Computed values

Q: What does r2SCAN on HSE06 geometries give for a Li atom occupying a Zn lattice site (Li(Zn)) in InGaZnO4 (indium gallium zinc oxide) (P2/m) (Ga and Zn ordered in rows, charge 0, spin 1/2, about C1 symmetry, nucleus: O with 1 Li at 1.95 Å and 3 In at 2.13 to 2.14 Å, 2.84 Å from the atom with the most spin)?
A: The nuclear quadrupole coupling constant of ¹⁷O is 2.57 MHz and the local spin population from Voronoi analysis is 0.051 electrons.

Task: estimate the r²SCAN result for Nb on Si's site in 4H-SiC (P63mc) (on the 2a site with 4 C neighbours at a mean 1.88 Å) (remark: the spin is unsure).
Answer: no. of unpaired e⁻ (charge +1) 0.0, no. of unpaired e⁻ (charge 0) 1, no. of unpaired e⁻ (charge -1) 2, Nb site-projected magnetic moment inside the PAW augmentation sphere, defect charge 0 0.64 μB and Nb site-projected magnetic moment inside the PAW augmentation sphere, defect charge -1 1.15 μB

Q: What does transition-state theory with Eckart tunneling on ωB97M-V//ωB97X-D3(BJ) give for Ti(CH3)Cl3 + HCl → TiCl4 + CH4 (gas-phase protonolysis) (remark: this method missed its lab check on rates)?
A: The log10 per-collision reaction probability (HPL, 100 °C) is -13.2, the log10 per-collision reaction probability (HPL, 200 °C) is -11.3, the log10 per-collision reaction probability (HPL, 300 °C) is -10.1 and the log10 per-collision reaction probability (HPL, 400 °C) is -9.2.

Task: estimate the r2SCAN+rVV10 on rescaled r2SCAN geometries result for the V_Al–H complex in intermetallic RuAl (Pm-3m) (H neighbors: 1 Ru + 1 Al, one Ru relocated (Ru site → Al site), incl. vacancy formation energy, μ(H) from H2(g), μ(Al) from elemental Al) (remark: not checked against measurements).
Answer: solution energy without ZPE correction 3.70 eV and E_sol incl. r2SCAN ZPE 3.76 eV

Task: estimate the r²SCAN result for an O atom (bonded to 2 Ga and 1 Zn; 3.41 Å from the defect) at an O vacancy (charge +2; the missing O was bonded to 3 Ga; nearest metals Ga at 2.2 Å, Ga at 2.2 Å, Ga at 2.8 Å, Ga at 3.3 Å and Zn at 3.4 Å) in amorphous Ga-Zn mixed oxide with a molar Ga-to-Zn ratio of 2:1 (remark: such values missed their lab check; a learned potential made the glass; includes a lasting rearrangement of the glass).
Answer: ¹⁷O QCC (C_Q) 5.83 MHz and asymmetry parameter η of the electric field gradient tensor 0.41

Q: What does DD-PBE0 on HSE06 geometries give for a pair made of a C atom occupying an O lattice site and a N atom occupying an O lattice site (C(O)–N(O)) in beta-Ga2O3 (charge 0, spin 1/2, on the O site with 3 Ga at a mean 1.87 Å and the O site with 3 Ga at a mean 1.87 Å, about Cs symmetry, nucleus: Ga with 3 O at 1.83 to 1.86 Å and 1 C at 2.05 Å, 2.05 Å from the atom with the most spin, mean of 2 alike) (remark: this charge is never the stable one)?
A: The C_Q(⁶⁹Ga) is -23.3 MHz and the local spin population from Voronoi analysis is 0.076 electrons.

Q: What does r2SCAN+rVV10 give for MeSO3H adsorbed on Mo(110), with half a layer of O in threefold hollows (2×1) (molecularly adsorbed at 0.89 per nm²) (remark: at best metastable, as a reacted form is lower in r2SCAN+rVV10)?
A: The shortest O_ads–Mo_surf bond distance is 2.23 Å, the shortest O-H···O hydrogen bond length, from the adsorbate's H to the acceptor is 1.48 Å, the largest O-H bond length change upon adsorption is 0.073 Å and the largest S-O bond length change upon adsorption is -0.069 Å.

Q: What does transition-state theory on optB88-vdW//r2SCAN+rVV10 give for methoxo(methyl)bis(methylcyclopentadienyl)hafnium adsorbed on a full inhibitor layer of aniline (bound by aniline → C6H6N* + ½ H2; 5.4 per nm²) on Cu(111) (clean surface) (surface cell area 1.48 nm²) (remark: not checked against measurements; with estimated vibrations)?
A: The log10 of the molecular desorption rate constant in s⁻¹ at 150 °C is 10.3, the log10 of the molecular desorption rate constant in s⁻¹ at 250 °C is 11.9 and the log10 of the molecular desorption rate constant in s⁻¹ at 350 °C is 13.0.

Q: What does rev-vdW-DF2 with HSE06 band edges give for S on O's site in hexagonal La2O3 (P-3m1) (on the 1a site with 6 La + 6 O neighbours at a mean 2.94 Å, with the pure elements as reservoirs) (remark: not checked against measurements)?
A: The defect formation energy E^f for a mid-gap Fermi level is 2.26 eV and the q minimizing the formation energy E_f(q) at E_F = E_g/2 above the VBM is 0.00 e.

Task: estimate the transition-state theory with Eckart tunneling on ωB97M-V//ωB97X-D3(BJ) result for the gas-phase abstraction WOCl4 + CH3 → WOCl3 + CH3Cl (remark: not checked against measurements; strong spin-orbit coupling is left out).
Answer: log10 per-collision reaction probability (HPL, 100 °C) -5.1, log10 per-collision reaction probability (HPL, 200 °C) -4.7, log10 per-collision reaction probability (HPL, 300 °C) -4.4 and log10 per-collision reaction probability (HPL, 400 °C) -4.2

Task: estimate the transition-state theory on ωB97M-V//r2SCAN+rVV10 with a CCSD(T) cluster correction result for the reaction SiH4(g) + H* → SiH3* + H2(g) (exchange with a surface group; the molecule's Si atom gives one of its own H atoms to the leaving group, and takes the surface's) at a surface Si atom at a step's edge on stepped Si(001)-2x1:H surface, SB steps, no rebonding at the edge (4.73 nm² supercell) (remark: not checked against measurements; a lower path may exist).
Answer: log₁₀ of the rate of crossing the barrier from the gas, per free site, in s⁻¹, at p = 1 Torr and T = 400 °C -11.8, log₁₀ of the rate of crossing the barrier from the gas, per free site, in s⁻¹, at p = 1 Torr and T = 600 °C -7.7, log₁₀ of the rate of crossing the barrier from the gas, per free site, in s⁻¹, at p = 1 Torr and T = 800 °C -5.1, log₁₀ of the rate of crossing the barrier from the gas, per free site, in s⁻¹, at p = 1 Torr and T = 1000 °C -3.3 and base-10 logarithm of the rate constant (s⁻¹) at 400 °C, with the adsorbed state as the initial state -4.9

Q: What does RPBE//r2SCAN+rVV10 give for the reaction Mg* + BCl3(g) → [1 B in Mg's place, with 1 Cl adsorbed]* + MgCl2(g) at a top Mg atom (originally bonded to 5 O) on clean (100) surface of MgO (1.41 nm² supercell) (remark: not checked against measurements)?
A: The reaction energy ΔE of the surface conversion is 0.75 eV.